{"compound": "α-cristobalite SiO2(101) slab bearing 4.9 single silanols (≡Si-OH) per square nanometer of surface", "system": "band of the bend of OH bonded to Si (mixed with the Si-O stretch of OH bonded to Si; motion of the slab's own bonds; 2 modes per cell) at the reacting site before the step O-H* + MoCl5 → O-MoCl4* + HCl, cell area 1.6 nm²", "method": "DFT-PBEsol", "remark": "not checked against measurements", "infrared intensity (per cell, field normal to the surface) [km/mol]": 23}